Co2B in I4/mcm, tetragonal, fluorine at the boron position, 1 in every 8 substituted by r²SCAN+rVV10 => substitutional energy 1.95 eV
baddeleyite TiO2, iron at the titanium position, 1 in every 16 substituted by HSE06 => substitutional energy 6.67 eV
fluorite-type Sn2Pt, germanium at the platinum position, 1 in every 8 substituted by HSE06 (remark: doubtful) => substitutional energy 3.11 eV
Pd2Mg4Sr in P42/mnm, tetragonal, gold at the palladium position, 1 in every 8 substituted by LDA (remark: doubtful: it includes the strain energy of another functional's geometry) => substitutional energy -0.22 eV